First-principles data

## RbCdInI4Br2 in C2, +0.75% biaxial strain in the (001) plane
PET-MAD-S 1.6 (machine-learned potential) results
volume: 42.6 Å³/atom

## trigonal Hg4Cd2S5Se in P3m1, trigonal
r²SCAN results
volume: 26.5 Å³/atom

## SrCoAl2 in Cmcm
GGA-PBEsol results
volume: 20.1 Å³/atom

## La2CoGa8 in P4/mmm
MACE-MPA-0 (machine-learned potential) results
volume: 20.2 Å³/atom

## tetragonal Hg3S2Se in I-4m2, tetragonal
Stillinger-Weber (force field) results
volume: 26.1 Å³/atom

## cubic InNi2U in Fm-3m, cubic, ε_biax = +1.2% in the (001) plane
r²SCAN results
volume: 16.8 Å³/atom

## orthorhombic W2NbHfSi2 in Amm2, orthorhombic
GGA-PBEsol results
volume: 15.8 Å³/atom

## monoclinic SnTi2Hf2S10 in C2/m, monoclinic, at 4 GPa
rev-vdW-DF2 results
volume: 19.3 Å³/atom

## tetragonal GaRh6Mo in P4/mmm, tetragonal
SevenNet-0 (machine-learned potential) results
volume: 14.5 Å³/atom

## TiZrTaSe6 in P3m1, -1.5% biaxial strain in the (0001) plane
r²SCAN+rVV10 results
volume: 22.7 Å³/atom

## orthorhombic VWTa2S8 in Imm2, orthorhombic, at 1.5 GPa
LDA results
volume: 16.8 Å³/atom

## MnN in I4/mmm
PET-OMat-S (machine-learned potential) results
volume: 8.4 Å³/atom